r²SCAN run on PtRh3La2 (R-3m, rhombohedral) finished: density of states at the Fermi energy including spin-orbit interaction = 0.56 per eV per atom, cohesive energy Ec including the spin-orbit interaction = 5.63 eV atom⁻¹
r²SCAN+rVV10 run on Ag4Sn2Se5 (R-3m) finished: density of states at the Fermi energy including spin-orbit interaction = 0.49 per eV per atom
r²SCAN+rVV10 run on UIn3Sc2Te6 (C2/m, monoclinic) finished: density of states at the Fermi energy including spin-orbit interaction = 0.05 per eV per atom
r²SCAN run on Al5IrNiSr (Imm2, orthorhombic) finished: density of states at the Fermi energy including spin-orbit interaction = 0.39 per eV per atom
r²SCAN run on Pt5Pd5Nb2 (C2/m, monoclinic) finished: density of states at the Fermi energy including spin-orbit interaction = 0.53 per eV per atom
r²SCAN run on PtRh6Ni2La3 (R-3m, rhombohedral) finished: density of states at the Fermi energy including spin-orbit interaction = 0.62 per eV per atom, cohesive energy Ec including the spin-orbit interaction = 5.40 eV atom⁻¹
r²SCAN run on GaZn5Hf6 (Immm, orthorhombic) finished: density of states at the Fermi energy including spin-orbit interaction = 0.43 per eV per atom
r²SCAN run on HfZr3Co2 (Fmm2) finished: density of states at the Fermi energy including spin-orbit interaction = 0.79 per eV per atom, cohesive energy Ec including the spin-orbit interaction = 5.52 eV atom⁻¹
r²SCAN run on SnTi2Sc (Cmcm, orthorhombic) finished: density of states at the Fermi energy including spin-orbit interaction = 0.63 per eV per atom
r²SCAN run on TiAuGa2 (Cmcm) finished: density of states at the Fermi energy including spin-orbit interaction = 0.25 per eV per atom
r²SCAN run on HfTi2AuC (P4/mmm) finished: density of states at the Fermi energy including spin-orbit interaction = 0.37 per eV per atom
r²SCAN run on BiAu6Ag (P4/mmm, tetragonal) finished: density of states at the Fermi energy including spin-orbit interaction = 0.37 per eV per atom